ALD surface step Ir(CH2CHCH2)3* + O* → Ir(CH2CHCH2)2* + CH2CH(CH2)O* on Ir(111) with 5.0 nm⁻² of preadsorbed O, slab area 1.61 × 10⁻¹⁴ cm² per cell by r²SCAN+rVV10//rev-vdW-DF2 (remark: the same calculation in rev-vdW-DF2 missed its lab check on clean surfaces' barriers; a lower path may have been missed; only an estimate, as no saddle converged) → transition-state energy relative to the separately adsorbed reactants 0.93 eV
OH-covered β-Ga2O3(010) (terminal hydroxyl density 5.8 nm⁻², bridging hydroxyl density 5.8 nm⁻²), C atom (in C2H5O; bonded to 2 H, O and C) of the adsorbed product of the step OH* + EtOH → OEt* + H2O, adsorbed at an areal density of 0.73/nm² by PBEsol ΔSCF on r²SCAN+rVV10 geometries (remark: its lab check passed, but had no case like this; the product may have lower forms) → C 1s BE (vs. E_vac of the adsorbate-free surface, one-point calibration to experiment) 290.86 eV
argon at the Σ9 (221)[1-10] symmetric tilt grain boundary in bcc molybdenum, 1 solute atom per 0.89 nm² by RPBE (remark: only its sign in r2SCAN was checked against measurements) → Rice-Wang change in work of separation per solute atom, solute at its most stable site on either fracture surface (negative if embrittling) -5.81 eV
Al2O3-covered GaN(0001), N atom (bonded to 3 Ga at 1.92 Å; 2.2 Å from the defect's centre; 3.9 Å into the GaN from the interface at the Ga face (0001) of GaN) at a Ga vacancy (charge 0; spin moment 3 μB; 6.1 Å into the GaN from the interface at the Ga face (0001) of GaN) in a stack by r²SCAN ΔSCF on HSE06 geometries (remark: atoms' shifts narrowly missed their lab check; one small model of the interface; the glass has partly ordered; the mean of any spin-split line) → N 1s binding energy shift referenced to the average in the interior of defect-free GaN -1.19 eV